WFe4 in I4/m; r2SCAN meta-GGA (remark: doubtful); mean atomic volume 11.2 Å³/atom
CdMg4Se2Te3 in C2/m, at 1.5 GPa; DFT (PBEsol); mean atomic volume 23.4 Å³/atom
Ti2Ag in I4/mmm, +1.5% strain applied along the [100] axis; SevenNet-l3i5 (machine-learned potential); mean atomic volume 17.4 Å³/atom
osmium tetrachloride (OsCl4) in Cmmm, (001) in-plane biaxial strain of +1%; HSE06+D3; mean atomic volume 25.7 Å³/atom
Sc2Ir3PdSi4 in P-4m2; HSEsol; mean atomic volume 15.5 Å³/atom
WTi3S7Te in Pm; rev-vdW-DF2; mean atomic volume 19.7 Å³/atom
In3AuAl2Sb6 in Pmm2; DFT (PBEsol); mean atomic volume 31.7 Å³/atom
tin sesquiselenide (Sn2Se3) in C2/c; DFT (PBEsol); mean atomic volume 25.9 Å³/atom
UBi2O6 in P-3m1, (0001) in-plane biaxial strain of +1%; r2SCAN meta-GGA; mean atomic volume 14.0 Å³/atom
HgAg5Zn2 in I4/mmm; DFT (PBEsol); mean atomic volume 16.6 Å³/atom
BaSrHg2Sb2 in P-3m1, at 2 GPa; DFT (PBEsol); mean atomic volume 29.0 Å³/atom
Rb2LiNiF6 in Fm-3m, FM; DFT (PBEsol); mean atomic volume 13.2 Å³/atom